Simulation summary

compound & space group & system & theory & E$_{vac}$ − E$_{VBM}$ [eV] \\
\hline
Zn$_2$HfO$_4$ (zinc hafnium oxide) & Pbam, orthorhombic & (010)-oriented surface, t$_{film}$ = 4.8 Å & r2SCAN+rVV10 & 6.10 \\
(110)-oriented chalcopyrite CuGaTe$_2$ surface & - & t$_{film}$ = 4.2 Å & PBEsol & 5.03 \\
(10$\bar{1}$0)-oriented 2H-CuAlO$_2$ surface & P6$_3$/mmc, hexagonal & t$_{film}$ = 12.3 Å & HSE06 & 5.49 \\
Cu2CrS4 & - & Au substituting for Cu in a sheet, 1 in 8 & r2SCAN+rVV10 & 5.47 \\
HfTiTe$_4$ (hafnium titanium telluride) & Imma, orthorhombic & (110)-oriented surface, t$_{film}$ = 8.3 Å & HSE06 & 5.31 \\
TiGeO4 & C2/m & (100) surface, 4.7 Å film & PBEsol & 6.24 \\
In$_5$GaSb$_6$ (indium gallium antimonide) & C2, monoclinic & (100)-oriented surface, t$_{film}$ = 6.8 Å & PBEsol & 4.67 \\
BaBi2O6 & Fddd & (010) surface, 8.1 Å film & r²SCAN & 6.66 \\
(100)-oriented Cs$_2$GeF$_2$Cl$_4$ surface & I4/mmm, tetragonal & t$_{film}$ = 14.0 Å & HSEsol+SOC & 7.68 \\
(11$\bar{2}$0)-oriented In$_4$AlP$_4$Sb surface & Cm, monoclinic & t$_{film}$ = 4.2 Å & r2SCAN+D3(BJ) & 5.61 \\
(10$\bar{1}$1)-oriented ilmenite-type NaMnCl$_3$ surface & - & t$_{film}$ = 16.2 Å & HSE06 & 6.97 \\
GaCl (gallium chloride) & C2/m, monoclinic & atomically thin sheet, 3L & HSE06+D3 & 5.09 \\